Calculated properties

Task: estimate the r²SCAN result for a-Si0.59La0.21Al0.2OxNy (N/(N+O) = 0.58) (remark: a learned potential made the glass).
Answer: low-frequency dielectric constant 12.526

Q: What does r²SCAN give for amorphous P11Si7Se82 (remark: a learned potential made the glass)?
A: The low-frequency dielectric constant is 9.067.